DFT results

## trigonal Li₂ThN₂ in P3̄m1, (0001) surface
DFT-r2SCAN results
specific surface energy: 0.8 J m⁻²

## orthorhombic Li₂PdO₂ in Immm, (011) surface
DFT-r2SCAN results
specific surface energy: 0.7 J m⁻²

## cubic LiIrGa₂ in Fm3̄m, (110) surface
DFT-PBE results
specific surface energy: 0.9 J m⁻²

## hexagonal CsC₆ in P6₃/mmc, (0001) surface
r2SCAN+rVV10 results
specific surface energy: 0.4 J m⁻²